Calculated properties

Calculations on H1 O1 Se1 Y1 [P21/m] (-4.5% biaxial strain in the (001) plane) with DFT (r2SCAN) yield an E(ε) − E(0) of 30.82 meV per atom and an average in-plane normal stress (+ tensile, − compressive) of -6.689 GPa.
Calculations on ordered Mg0.5Cd0.5S0.25Se0.75 [P3m1] (-1% biaxial strain in the (11-20) plane) with DFT (PBEsol) (remark: without LO-TO splitting) yield a highest phonon wavenumber at q = 0 (without LO–TO splitting) of 353 1/cm.
With DFT (PBEsol), we obtain for Co3N [P6322] (-2.25% biaxial strain in the (11-20) plane) (remark: without LO-TO splitting) a highest phonon wavenumber at q = 0 (without LO–TO splitting) of 628 1/cm.
Calculations on As2 Ga2 In1 Sb1 [Cm] with DFT (PBEsol) yield an average volume per atom of 26 Å³/atom.
Calculations on Hf4AuGa [I422] with hybrid DFT (HSE06) yield a calculated energy band gap of 0.0 eV.
Calculations on Cd1 Cl3 I1 Sr1 [R3m] with DFT (LDA) yield a calculated energy band gap of 1.4 eV.
With DFT (LDA), we obtain for Ag1 Pd5 S1 [P4/mmm] (on the lattice of Pd5AgSe) (remark: doubtful) a DOS near EF (about ±0.2 eV) of 0.558 states/eV per atom.
Calculations on Cs2Mg2PAs [P4mm] with PBEsol on HSE06 bands + spin-orbit coupling (remark: doubtful: differences from other cells or methods may come from unequal k-meshes, smearings or other settings) yield a μh (300 K, directional average) of 19.37 cm²/(V s), a μh (⊥ c, 300 K) of 27.84 cm²/(V s) and a c-axis hole mobility at 300 K of 2.424 cm²/(V s).
Calculations on Br6 K2 La1 Rb1 [R3] (+1% biaxial strain in the (0001) plane) with r2SCAN+D3(BJ) yield an average high-frequency dielectric constant of 2.542, a long-wavelength refractive index n∞ averaged over polarisation directions of 1.595 and a Δn (ne − no) of -0.005.
With DFT (LDA), we obtain for Cu1 Hg1 Na1 Se4 Sn1 [I-4] (remark: doubtful: it includes the strain energy of another functional's geometry) a formation energy of -0.4 eV atom⁻¹.
Calculations on Al2 Fe3 Ge1 [P-3m1] with WC yield a net magnetization of 0.2 μ_B/atom.
With DFT (PBEsol), we obtain for In7Al [Fm-3m] (remark: doubtful) a DOS near EF (about ±0.2 eV) of 0.463 states/eV per atom.
Calculations on I1 O6 Rh1 Sr1 [P312] with DFT (PBEsol) yield a frequency of the lowest Γ-point optical mode (negative values denote imaginary frequencies) of 126.0 1/cm.
With DFT (r2SCAN), we obtain for Au3 Zn1 [P4/mmm] a frequency of the lowest Γ-point optical mode (negative values denote imaginary frequencies) of 58.29 1/cm, a phonon-limited basal-plane resistivity at 300 K of 7.110 μΩ-cm, a phonon contribution to the c-axis resistivity at 300 K of 7.923 μΩ-cm, a λ of 0.439 and a mean free path le of conduction electrons at 300 K of 12.93 nm.
With B3LYP+SOC, we obtain for ordered MgBiS2Br0.5Cl0.5 [Cm] an average volume per atom of 26 Å³/atom.
With HSE06+D3, we obtain for Hf2SnSe6 [P-3m1] (+0.5% biaxial strain in the (0001) plane) a (0001) out-of-plane strain of -0.204 %.